## Cs3CeTh2Se6 (space group C2/m)
r2SCAN+rVV10 results
dNN(Th–Se): 2.96 Å
dNN(Ce–Se): 3.02 Å
dNN(Cs–Se): 3.53 Å

## Y₂MgSn₂ (space group Immm, #71)
r²SCAN results
EFG Vzz (Sn): 18.7 ×10²¹ V/m²
η of the EFG at Sn: 0.30

## YbIrIn₅ (space group P4/mmm, #123)
r²SCAN results
interband ε2 at 3 eV: 13
interband ε2 at 5 eV: 6.7

## NbReSi (space group P-62m, #189)
r²SCAN results
mean Bader basin volume V_Bader of Nb: 13.0 Å^3
mean Bader basin volume V_Bader of Re: 18.2 Å^3
mean Bader basin volume V_Bader of Si: 13.4 Å^3

## Sr₂US₄ (space group Pbam, #55)
r2SCAN+rVV10 results
theoretical E_gap: 0.6 eV

## SrMn₃Ge₂ (space group P6₃/mmc, #194)
r²SCAN results
absorption cross section per unit volume of a small sphere in water from 400 to 700 nm: 16 μm²/μm³
absorption cross section per unit volume of a small sphere in water from 700 to 1350 nm: 8.0 μm²/μm³

## Cs2CeYSe4 (space group P-3m1)
HSE results
theoretical minimum vertical gap between the valence and conduction bands: 2.92 eV

## ScMgPt₂Ga₄ (space group Amm2, #38)
r²SCAN results
energy width ΔE of the hyperbolic window: 0.00 eV
mean interband ε″ (800–2500 nm): 36